First-principles data

formula  symmetry  system  theory  remark  result
clean Cu2O(111) surface  -  surface Cu atom (bonded to 2 H and O, and to Si of the adsorbate; 0.3 Å below the adsorbate-free surface's top heavy atom) beside reacted SiH2(NEt2)2 (split into C8H21N2Si (on Cu and O) and H (on Cu)), coverage 0.81 × 10¹⁴ cm⁻²  r2SCAN on r2SCAN+rVV10 geometries  another termination may be more stable; the surface is metastable, as it has a lower form; includes a rearrangement of the slab; other products may be lower  ground-state partial charge on Cu from Bader analysis 0.43 e; atoms-in-molecules (AIM) charge on Cu with the core vacancy present and its charge counted 0.98 e
zinc blende aluminum phosphide  F-43m, no. 216  nickel interstitial, charge state 0, 1×10²⁰ defects per cm³  PBEsol (partly with r2SCAN force constants) + T-matrix and Boltzmann transport  the same calculation in r2SCAN missed its lab check  relative reduction in κph (300 K) 47 %; increase in thermal resistivity at 300 K 11 m K/kW
surface reaction SiI3CH2CHCH2(a) → CH2CHCH2(a) + SiI3(a) on NiSi(010) terminated by both Ni and Si atoms (cell with b < a < c)  -  -  harmonic transition-state theory on optB88-vdW//rev-vdW-DF2  the same calculation in rev-vdW-DF2 missed its lab check on barriers; an adsorbate has partly split; only an estimate, as no saddle converged  log10 of the reverse reaction rate per site in s⁻¹ at unit coverages and 300 °C 0.4
fluorine interstitial near the heterointerface of an amorphous HfO2 film on amorphous In3GaZn2O8  -  distance to interface 2 = 0.6 Å, in a-HfO2, CN(Hf) = 1 at q = +1, CN(Hf) = 2 at q = -1  HSE06  one site in one model; includes a wider rearrangement of the stack; involves a charge at which the stack's own anions bond to each other; not converged with the cell's size; this method missed its lab check; includes rebonding  ΔQ (+1/-1) 17.9 amu^½ Å
O hopping along the Ir/TiN coincidence interface (Ir(111) ∥ TiN(111), N-terminated)  -  domain-matched at 16:13 surface unit cells, 13.9° twist, TiN carrying strains of 0.8% and 0.8%  r2SCAN  this method missed its lab check; an idealized interface; metastable, as the host can rebuild around the defect; some host atoms leave their sites in the lowest form  activation energy for diffusion along [-101] (including any defect formation energy) 1.75 eV; activation energy for diffusion along [1-21] (including any defect formation energy) 1.75 eV; change in diffusion activation energy from bulk to boundary (direction of lowest activation energy) -1.12 eV; difference between grain-boundary and bulk activation energies plus segregation energy (lowest-barrier direction) -3.67 eV
oxygen interstitial near the heterointerface of an amorphous Al2O3 film on amorphous InGaZnO4  -  4.4 Å inside a-InGaZnO4 from interface 1, coordinated by 2 O (q = +2) or by 2 Ga and 1 Zn (q = -2)  r2SCAN  one site in one model; a metastable level in HSE06; the glass itself may hold the carrier; the defect moves or rebonds away from this site; not converged with the cell's size; the same calculation in HSE06 missed its lab check  Et − Ev (0/-1), a-InGaZnO4 0.79 eV
bare β-Si3N4(0001)  -  band of the symmetric Si-C stretch of CH3 bonded to Si (one mode per cell) at the reacting site after the step SiMe3(NMe2) → SiMe3* + NMe2*, 1.5 nm² cell  PBEsol  not checked against measurements; the product may have lower forms; rough, from few k-points  in-plane infrared intensity Ix + Iy per cell 90 km/mol
HF-induced splitting of NbO(OH)2-ONbO(OH)2 (Nb2O5 model cluster) at its Nb–O bond with H3O⁺ as co-reactant under aqueous conditions  -  3 additional explicit water molecules, 1 M preassociated etchant, incoming ligand binds to the metal first  ωB97M-V/SMD//B3LYP-D4  this method missed its lab check; the metal has fewer neighbors than in many solids, so may react far more easily than its film; the metal may hold too few waters; ωB97M-V's barriers on metals are below measured ones; forms with a further bridge, which can be much lower, were left out  gas-phase electronic component of the free-energy barrier at 25 °C -0.8 kJ mol⁻¹; continuum solvation correction ΔΔG_solv to the free-energy barrier at 25 °C 51.4 kJ mol⁻¹; ZPE contribution to ΔG‡ at 25 °C -10.2 kJ mol⁻¹; thermal enthalpy contribution to ΔG‡ at 25 °C 0.2 kJ mol⁻¹; entropy correction (-TΔS) to the Gibbs activation energy at 25 °C -1.9 kJ mol⁻¹
the reaction Ru(CH3)Cp(CO)2* → Ru(CH3)(CO)2* + (Cp)* on Ru(0001)  -  -  harmonic transition-state theory on r2SCAN+rVV10//rev-vdW-DF2  the same calculation in rev-vdW-DF2 missed its lab check on barriers; a ligand is bound by another atom than usual; it probably has a faster way to split; DFT didn't follow the whole path  log10 of the reverse reaction rate per site in s⁻¹ at unit coverages and 300 °C -4.6
P diffusion along the coincidence interface of Cu(111) with N-terminated TiN(111)  -  matched at 4:3 surface cells, rotated by 30°, TiN strained by -2.4% and -2.4%  RPBE  the same calculation in r2SCAN missed its lab check; an idealized interface  ΔE_sub of P relative to the most stable P state there 0.00 eV; E(P_Cu + V_Cu pair) − E(most stable P state there) 0.06 eV; E(P interstitial or interstitialcy) − E(most stable P state there) 1.52 eV
amorphous InGaO_x (In/Ga = 1/2)  -  Ga atom (bonded to 4 O; to 5 O without the defect; 1.93 Å from the defect) at an O vacancy (charge +2; the missing O was bonded to 3 Ga; nearest metals Ga at 1.9 Å, Ga at 2.2 Å, Ga at 2.6 Å, In at 2.8 Å and Ga at 3.1 Å)  HSE06 on r2SCAN geometries  such values missed their lab check; a learned potential made the glass; includes a lasting rearrangement of the glass  ⁷¹Ga quadrupole coupling C_Q (eQV_zz/h) -9.1 MHz
amorphous InGaO_x (In/Ga = 2/1)  -  O atom (bonded to 2 In and 1 Ga; to 3 In and 1 Ga without the defect; 3.72 Å from the defect) at interstitial H (charge +1; as a hydroxyl; nearest metals In at 2.6 Å, Ga at 2.6 Å, In at 2.7 Å, In at 2.8 Å and In at 3.5 Å)  LAK on r2SCAN geometries  such values missed their lab check; a learned potential made the glass  ¹⁷O C_Q 3.81 MHz